Calculated properties

formula; space group; method; lowest optical phonon at the zone centre (negative if imaginary) [cm⁻¹]
monoclinic MoSe2Te2W; C2/m, no. 12; SevenNet-l3i5+D3(BJ) (machine-learned potential); 13.62
Pt3Cu4; R3m; MEAM (force field); 34.07
orthorhombic Au3CuGa2; Pmmn, no. 59; PBEsol; 42.74
tetragonal AsCuZr4; P4/mcc, no. 124; MACE-MPA-0 (machine-learned potential); 93.45
orthorhombic AgRu5Y6; Immm, no. 71; PET-MAD-S 1.6 (machine-learned potential); 89.26
tetragonal CoIr2Zn; P4mm, no. 99; SevenNet-l3i5 (machine-learned potential); 101.9
tetragonal Al3CoCuNi; P4mm, no. 99; MACE-MPA-0 (machine-learned potential); 118.6
V8Mo4Cr; C2/m; PBEsol; 88.69
tetragonal Ta4W5; I4/mmm, no. 139; EAM (force field); 84.80
ScCo4Sb2; P42/mnm; PBEsol; 57.68
Ag3Cu; P-6m2; PET-OMAD-S (machine-learned potential); 51.75
orthorhombic AlAu4Pd; Amm2, no. 38; PBEsol; 65.49